Simulation summary

MgPtIn (#216) by PBEsol => mean density of states in a window of roughly ±0.4 eV centred on EF 0.429 states/eV per atom
SrAu5Zn (#119) by PET-MAD-S 1.6 (machine-learned potential) => formation energy from the elements -0.45 eV/atom
thiogallate-type CdAl2Se4, magnesium replacing aluminum (Mg_{Al}) (site 1 of 2), 1 of 10 replaced by PBEsol => substitution energy 0.95 eV
La2IrPt3Si4 (#115), gallium replacing platinum (Ga_{Pt}) (4-fold site), 1 of 12 replaced by r²SCAN => lattice parameter along the a axis 4.254 angstrom, lattice parameter c 9.993 angstrom, average distance from the dopant site to its 4 nearest neighbors 2.498 angstrom, relative change in volume per atom 0.451 %
Ta3TiC3Si (#8), neutral titanium-on-tantalum antisite defect (Ti_{Ta}) (site 3 of 3), periodic cell with 24 atoms by HSE06 => mean density of states in a window of roughly ±0.4 eV centred on EF 0.248 states/eV per atom
Mg3Y3RhPd2 (P-62m), (10-10) surface, 6.3 Å film by HSE06 (remark: doubtful) => mean density of states in a window of roughly ±0.2 eV centred on EF 0.550 states/eV per atom
Nb2CSe2 (#164), neutral carbon interstitial (C_{i}), 35-atom cell, chemical potentials of the pure elements by r²SCAN+rVV10 => E_form 3.56 eV
Y6CoSn2 (P31m), neutral Sn vacancy, 27-atom cell by r²SCAN+rVV10+SOC => mean density of states in a window of roughly ±0.4 eV centred on EF 1.140 states/eV per atom
Ag3Cl4F2 (#44) by r²SCAN+D3(BJ) => density ρ 4.439 g/cc, average nearest-neighbor distance ⟨dNN⟩ 2.264 angstrom, lattice parameter along the a axis 5.837 angstrom, cell parameter along the b axis 10.54 angstrom, lattice parameter c 6.125 angstrom, mean bond length at the F site for 2-fold coordination 2.133 angstrom
HfZrH4S4 (#12) by r²SCAN+D3(BJ) (remark: doubtful: the cell and its end members may not have kept one structure) => mixing energy relative to HfH2S2 and ZrH2S2 in the C2/m structure 0.582 meV per atom
SrHOI (#12) by PBEsol => compression modulus 25 GPa
alpha-AgGaO2 (R-3m), Fe substituting for Ga, 1 in 13 by BLYP (remark: doubtful: it includes the strain energy of another functional's geometry) => substitution energy 1.08 eV